Computed values

| Crystal | System | Method | Shortest Cl–Si bond length between adsorbate and surface [Å] |
|---|---|---|---|
| atomic Cl adsorbate on Si-terminated tetragonal WSi2(112) with a preadsorbed N(CH3)2 density of 4.0 per nm² | cell cross-section 1.24 nm^2 | rev-vdW-DF2 | 2.15 |